First-principles data

| Formula | Symmetry | Case | Method | Remark | Result |
|---|---|---|---|---|---|
| Ni3NbCa2As4 | P-4m2 | - | DFT-r2SCAN | - | N(E) within ~0.4 eV of EF 0.468 states/eV per atom |
| GaPt4Si | P4/mmm | point defect Cu_Ga, substituted fraction x = 1/4 | DFT-r2SCAN | - | ΔE_sub 1.8 eV |
| Nb5Ba2O9 | P4/mmm | point defect Lu_Ba, substituted fraction x = 1/4 | r²SCAN+SOC | - | N(E) within ~0.4 eV of EF 0.236 states/eV per atom |
| MnAuZn2 | I-4m2 | - | DFT-HSE06 | doubtful: it includes the strain energy of another functional's geometry | E_form -0.2 eV/atom |
| NbW3Se7Te | P3m1 | I substituting for Se (site 4 of 7), 1 in 21 | r²SCAN+D3(BJ) | - | ΔE_sub 0.2 eV |
| Al8MoTaTi2 | Pmm2 | - | DFT-r2SCAN | - | N(E) within ~0.4 eV of EF 0.487 states/eV per atom |
| Lu2O2S | P-3m1 | point defect V_S^{×}, 30-atom supercell | DD-PBE0+SOC | - | calculated energy separation between the highest filled and lowest empty states 1.901 eV |
| W2Ru2CoPdSi6 | Fmm2 | - | DFT-PBEsol | - | volume 15 Å3/atom |